DFT results

Within rev-vdW-DF2, Ni-substituted Cu(111) (one host atom replaced in the top layer) is found to have a height of Ni above the clean surface's top atoms of -0.07 Å, a displacement of Ni from the lattice site of 0.07 Å, a distance from Ni to the nearest Cu of 2.47 Å, a Bader charge of Ni of -0.09 e and a largest displacement of a host atom of 0.02 Å.